DFT results

MgHgSe2 (space group Pna21) by r2SCAN+rVV10 shifted to the HSE06 gap => computed onset above band gap 0.05 eV, onset of direct absorption at 10 per μm 2.87 eV, direct absorption at 589 nm 4.7 per μm, efficiency of an ideal solar cell 0.5 μm thick by direct absorption 26.3 %